Task: estimate the Boltzmann equation in PET-MAD, on a structure that the potential relaxed and DFT didn't result for Be2Nb2O5 [R3m] (temperature: 300, grain: 20).
Answer: κl,avg (grain size 20 nm, 300 K, MLIP-BTE) 13.45 W/(m·K)